First-principles data

substrate-free ZrO$_{2}$ film 8 cation layers thick, cut parallel to the (100) plane of the tetragonal P42/nmc crystal, indexed on a 3.6 × 3.6 × 5.2 Å cell, with 1 NH3 taken up on each face per 37 Å² cell / PBEsol on r2SCAN+rVV10 geometries (remark: not checked against measurements) / energy of the parent bulk crystal relative to the bulk monoclinic (P21/c) phase: 78.7 meV per cation
substrate-free HfO$_{2}$ film 10 cation layers thick, cut parallel to the (100) plane of the tetragonal P42/nmc crystal, indexed on a 3.6 × 3.6 × 5.2 Å cell, bare / PBEsol on r2SCAN+rVV10 geometries (remark: not checked against measurements) / energy of the parent bulk crystal relative to the bulk monoclinic (P21/c) phase: 134.8 meV per cation
slab model of the orthorhombic Pca21 Hf$_{0.5}$Zr$_{0.5}$O$_{2}$ (101) surface (free-standing, 8 cation layers), polar axis c, Hf and Zr in alternate planes, with 1 × (O replaced by 2 F) on each face per 37 Å² cell / LDA on r2SCAN+rVV10 geometries (remark: not checked against measurements) / energy of the parent bulk crystal relative to the bulk monoclinic (P21/c) phase: 43.3 meV per cation